According to r²SCAN+rVV10, C7H4N2O2 in P212121 has a distance to the convex hull of 547 meV/atom, a cohesive energy (E$_{coh}$) of 5.15 eV per atom and a crystal density of 1.56 g/cc.
According to r²SCAN+rVV10, BaSr$_{2}$Al$_{2}$Sb$_{4}$ in C2/m has a heat of formation of -0.83 eV per atom.
At the r²SCAN+U shifted to the HSE06 gap level, Na$_{5}$V$_{3}$F$_{14}$ in Cccm shows a refractive index along the a axis at 589 nm of 1.47, a refractive index n$_{b}$ at 589 nm of 1.46 and a refractive index along the c axis at 589 nm of 1.48.
According to DFT (r2SCAN), YRhIr$_{2}$B$_{2}$ in Cmmm has a modulus of rigidity (G) of 126 GPa, an E-modulus of 323 GPa, a Poisson's ratio σ of 0.28, a crystal density of 12.5 g/cc, a hydrostatic bulk modulus of 248 GPa and a universal elastic anisotropy index of 0.42.
At the DFT (r2SCAN) level, V3RhIr2 in P4/mmm shows a plasma frequency ω$_{p}$ of 5.97 eV, a Fermi-surface rms average of v$_{F}$ of 4.66 ×10⁵ m/s, a resistivity–mean free path product (ρλ) of 6.95 ×10⁻¹⁶ Ω m², a minimum plasma frequency of 5.10 eV, an ω$_{p}$,max of 6.36 eV and a ρλ product along the best axis of 6.04 ×10⁻¹⁶ Ω m².
According to DFT (r2SCAN), SrCu$_{4}$Au$_{8}$ in I4/mmm has a Cu quadrupolar coupling constant C$_{Q}$ (absolute value) of 15.4 MHz and a maximum copper nuclear quadrupole resonance (NQR) frequency of 8.17 MHz.
According to DFT (r2SCAN), CaBiVO5 in P21/c has a mean Ca Bader volume of 12.4 Å3, a mean Bi Bader volume of 21.6 Å3, a mean V Bader volume of 7.7 Å3 and a mean O Bader volume of 17.5 Å3.
At the r²SCAN+rVV10 level, C$_{2}$H$_{6}$O$_{6}$Zn in P2$_{1}$/c shows a B/G ratio of 2.38, a P-wave velocity V$_{P}$ of 4.61 km s⁻¹, a transverse speed of sound of 2.39 km s⁻¹, a Debye-averaged speed of sound of 2.68 km s⁻¹, a Debye characteristic temperature of 381 K and a κ$_{L}$,min of 1.2 W m-1 K-1.
At the DFT (r2SCAN) level, CaMg$_{2}$Ti$_{2}$O$_{7}$ in Cmc2$_{1}$ shows a density of states effective mass for electrons of 2.2 m_e, a conduction band effective density of states N$_{c}$ at 300 K of 8e+19 per cm³, an energy difference between the first and second conduction bands of 0.01 eV, an effective hole mass of 3.0 m_e, a hole density-of-states effective mass of 4.4 m_e and a valence band effective density of states N$_{v}$ at 300 K of 2.3e+20 per cm³.
According to r²SCAN+rVV10, C$_{2}$H$_{2}$N$_{6}$ in P2$_{1}$/c has a mean C Bader volume of 6.3 Å3, a mean H Bader volume of 2.2 Å3 and a mean N Bader volume of 12.7 Å3.
According to hybrid DFT (HSE06), Fr$_{2}$IrF$_{6}$ in I4/mmm has a calculated minimum direct energy gap of 2.17 eV.
According to DFT (r2SCAN), Eu2Hf2O7 in Fd-3m has an electron effective mass of 8.10 m_e.
According to DFT (r2SCAN), Ti$_{4}$Mn$_{3}$Cu in P4/mmm has a Ti–Mn nearest-neighbor distance of 2.54 Å and a Ti–Cu nearest-neighbor distance of 2.67 Å.
According to r²SCAN+rVV10, Rb$_{2}$NbBr$_{5}$Cl in I4mm has an average QTAIM charge of Rb of 0.87 e, an average QTAIM charge of Nb of 2.01 e, an average QTAIM charge of Br of -0.63 e and an average QTAIM charge of Cl of -0.62 e.
At the r²SCAN+rVV10 shifted to the HSE06 gap level, LiBaBi in P63/mmc shows an index of refraction at 589 nm for light polarized perpendicular to the c-axis of 4.23 and a refractive index along the c axis at 589 nm of 3.96.
According to r²SCAN+U, NiCr$_{7}$O$_{12}$ in R3c has a Ni 3d electron count per atom (filled states) of 8.2, an occupied Ni 3d band center relative to the Fermi level of -3.24 eV, a Cr 3d electron count per atom (filled states) of 4.1, an occupied Cr 3d band center relative to the Fermi level of -2.56 eV, an O 2p electron count per atom (filled states) of 5.0 and an occupied O 2p band center relative to the Fermi level of -3.91 eV.
According to r²SCAN+rVV10 shifted to the HSE06 gap, C$_{10}$H$_{15}$NO$_{2}$S in P2$_{1}$ has a refractive index in the long-wavelength limit of 1.73, an ε$_{inf}$ of 3.00, an optical constant n at 589 nm of 1.77, a double refraction at long wavelengths of 0.163, a 589 nm birefringence of 0.184 and a V$_{d}$ of 28.
At the r²SCAN+rVV10 level, BaZnOTe in P6$_{3}$mc shows a linear pressure coefficient of E$_{g}$ of 83.0 meV/GPa, a calculated dE_g/d ln V of -4.13 eV, a calculated hydrostatic deformation potential of the lowest direct gap (dE/d ln V) of -4.13 eV and a hydrostatic bulk modulus of 49.7 GPa.
At the r²SCAN+rVV10 level, C4H5BK2O7 in P212121 shows a K 3p electron count per atom (filled states) of 6.0, a normalized first moment of the occupied K 3p projected density of states about the VBM of -11.24 eV, a H 1s electron count per atom (filled states) of 0.5, a normalized first moment of the occupied H 1s projected density of states about the VBM of -6.15 eV, a B 2p electron count per atom (filled states) of 1.1 and a normalized first moment of the occupied B 2p projected density of states about the VBM of -5.03 eV.
According to r²SCAN+U, Ni$_{3}$OF$_{5}$ in P2$_{1}$ has a Weiss temperature of 110 K.
According to DFT (r2SCAN), Nb$_{6}$CoRu in Pm-3 has a Co quadrupolar coupling constant C$_{Q}$ (absolute value) of 6.09 MHz and a maximum cobalt nuclear quadrupole resonance (NQR) frequency of 1.27 MHz.
At the DFT (r2SCAN) level, Ca2Mg2GeSi in P-6m2 shows a Ge quadrupolar coupling constant C$_{Q}$ (absolute value) of 16.8 MHz, a maximum germanium nuclear quadrupole resonance (NQR) frequency of 2.80 MHz, an EFG tensor eigenvalue V$_{zz}$ for Si of 1.27 ×10²¹ V/m² and an EFG asymmetry parameter η at the Si site of 0.00.
According to DFT (r2SCAN), Ca2AuGe2 in C2/m has a Fermi-level density of states of 0.29 per eV per atom.
At the DFT (r2SCAN) level, Mg$_{4}$IrIn$_{3}$ in P4/mmm shows a stiffness coefficient c$_{11}$ of 109 GPa, a stiffness coefficient c$_{12}$ of 35.0 GPa, a stiffness coefficient c$_{13}$ of 47.9 GPa, a stiffness coefficient c$_{33}$ of 61.2 GPa, a stiffness coefficient c$_{44}$ of 17.2 GPa and a stiffness coefficient c$_{66}$ of 41.7 GPa.